Crystal	Space group	Case	Method	Interatomic distance of the most elongated Cd-Te neighbor pair at 22.5% strain in tension [Å]
cadmium telluride	F-43m, no. 216	in tension along [211], other stresses relaxed	DFT (r2SCAN)	3.374